vdW-DF-cx run on alpha-MoTe2, [11-20], [0001] shear strain component = +3.6% finished: strain-induced change in total energy = 2.345 meV/atom, tangential stress = 0.790 GPa
r²SCAN+rVV10 run on Ag2Cu2TiTe4 (I-42m), -1.5% biaxial strain in the (001) plane finished: strain-induced change in total energy = 2.372 meV/atom, half-trace of the in-plane stress tensor (compression negative) = -0.986 GPa
PET-OMAD-S (machine-learned potential) run on Ni3C (R-3c), +2% biaxial strain in the (10-10) plane, other dimensions held finished: strain-induced change in total energy = 10.58 meV/atom, half-trace of the in-plane stress tensor (compression negative) = 8.539 GPa
LDA+U run on Mg3Zn2Se5 (I-4m2, no. 119), +1% uniaxial strain parallel to [110] finished: strain-induced change in total energy = 0.235 meV/atom, uniaxial stress (+ tensile, − compressive) = 0.345 GPa
vdW-DF2 run on HgBe3S3Se (R3m, no. 160), -2% uniaxial strain parallel to [11-20] finished: strain-induced change in total energy = 2.210 meV/atom, uniaxial stress (+ tensile, − compressive) = -1.857 GPa
PET-MAD-S 1.6+D3(BJ) (machine-learned potential) run on c-In2O3, (111) biaxial strain, ε = -1.5% finished: strain-induced change in total energy = 4.790 meV/atom, half-trace of the in-plane stress tensor (compression negative) = -4.012 GPa
PET-OMat-S (machine-learned potential) run on MgNi3S4 (P-43m, no. 215), [001], [110] shear strain component = +3% finished: strain-induced change in total energy = 0.611 meV/atom, tangential stress = 0.385 GPa
PET-OMAD-S (machine-learned potential) run on V2AlC MAX phase, (10-10) biaxial strain, ε = -1% finished: strain-induced change in total energy = 2.534 meV/atom, half-trace of the in-plane stress tensor (compression negative) = -3.721 GPa
GFN1-xTB (tight binding) run on Si2CN4 (Aea2, no. 41), +1.2% uniaxial strain parallel to [100] finished: strain-induced change in total energy = 0.775 meV/atom, uniaxial stress (+ tensile, − compressive) = 1.454 GPa
PBEsol run on wurtzite MgTe (P63mc, no. 186), [11-20], [1-100] shear strain component = +3% finished: strain-induced change in total energy = 1.017 meV/atom, tangential stress = 0.326 GPa
SevenNet-0 (machine-learned potential) run on Hf2V3Co (R-3m), +2% uniaxial strain along [11-20] finished: strain-induced change in total energy = 1.268 meV/atom, uniaxial stress (+ tensile, − compressive) = 1.282 GPa
r2SCAN run on Zn2SeTe (P-4m2, no. 115), [001] axis strained by +1.5%, remaining dimensions unchanged finished: strain-induced change in total energy = 1.318 meV/atom, uniaxial stress (+ tensile, − compressive) = 1.157 GPa